We ran DFT (r2SCAN) on an In vacancy near the interface of Al2O3 on In-terminated InP(001) (6.5 Å into the InP from interface 1, the upper cation-terminated (001) face of InP against Al2O3, at a site bonded to 4 P) (remark: one site in one model; a metastable level in HSE06; the defect moves or rebonds away from this site; not converged with the cell's size; the same calculation in HSE06 missed its lab check) and found that its (+1/0) charge transition level above the VBM of InP is 0.97 eV.